DFT results

AgAu [P4/mmm]
functional: EAM (force field)
atomic volume: 16.8 A^3/atom

ordered Cd2P3I0.5Cl0.5 [C2, no. 5]
functional: PET-OMat-S (machine-learned potential)
atomic volume: 24.1 A^3/atom

Cd2SSe [P3m1]
functional: PBE
atomic volume: 28.0 A^3/atom

ordered NiSi0.5Ge0.5 [Pmc2_1, no. 26]
functional: PBE
atomic volume: 13.0 A^3/atom